Computed values

r²SCAN+rVV10 predicts that the etch step (*Si)2(*SiF)SiF + HF(g) → (*Si)2SiF2 + *SiHF (HF breaking the Si-Si dimer bond; biaxially strained by +2%) on fluorine-passivated Si(100)-2×1 surface with one fluorine atom on each dimer atom (1.23 nm² slab model) (remark: its k-points omit Γ, so the gap may be too wide) has a highest occupied level of the slab (before the step, relative to vacuum) of -6.90 eV and a lowest unoccupied level of the slab (before the step, relative to vacuum) of -5.51 eV. r²SCAN+rVV10 predicts that the etch step (*O)3SiH + HCl(g) → (*O)2SiHCl + *OH (HCl breaking the Si-O back bond) on α-cristobalite SiO2(101) with 4.9 Si-H per nm² (1.63 nm² slab model) has a highest occupied level of the slab (before the step, relative to vacuum) of -8.13 eV, a lowest unoccupied level of the slab (before the step, relative to vacuum) of -0.74 eV and a change in the cell's outward dipole (at the transition state, from the surface before the step) of -0.34 e Å.